Calculated properties

Te in P3121, +2.4% uniaxial strain along [0001], other dimensions held by PBEsol+D3 (remark: doubtful: it relaxed to a cell whose proportions differ from the given one's by over 8%) => energy relative to the unstrained structure 4.869 meV atom⁻¹, σ (uniaxial, tension positive) 2.287 GPa